1. BaMg6Ag3Au (P-6m2): r²SCAN ΔEf -0.29 eV per atom
2. Pt-Ni-Ag compound Pt4NiAg (P4/mmm, #123): r²SCAN ΔEf -0.07 eV per atom